| crystal | space group | system | functional | remark | result |
|---|---|---|---|---|---|
| AuCu₅ | Cmmm | neutral copper monovacancy (V_Cu) (site 2 of 3), 36-atom cell, Au-rich | PET-MAD-S 1.6 (machine-learned potential) | - | defect formation energy 1.0 eV |
| Ir₂I₅Br | Cm | - | rVV10 | - | energy of formation -0.5 eV/atom |
| GeSi8C | R3m | (11-20) surface, 7.4 Å film | r2SCAN meta-GGA | - | density of states within about 0.2 eV of the Fermi level 0.209 states/eV per atom |
| NiB | Pnma | - | PBEsol+DMFT | - | largest lasting moment of a d shell in the paramagnet 0.050 μB; largest instantaneous moment of a d shell 1.055 μB; mass enhancement of the quasiparticles 1.187 |
| Cd₃Zn₅Se₄Te₄ | Cm | - | HSE12 | - | theoretical widest gap near the Fermi level 1.204 eV; theoretical gap between filled and empty levels 1.204 eV |
| rock-salt InP | Fm-3m | Sb substituting for P, 1 in 16 | MS0 | doubtful: it includes the strain energy of another functional's geometry | substitution energy 0.2 eV |
| Mg₄NiZn | Fmmm | substitutional tin on the zinc site (Sn_Zn), 1 in 4 | DFT (PBEsol) | - | substitution energy -0.3 eV |
| Y₃Ag₃Si₂Ge | P6̄2m | (101̄0) surface, 18.1 Å film | r2SCAN meta-GGA | - | work function 2.8 eV |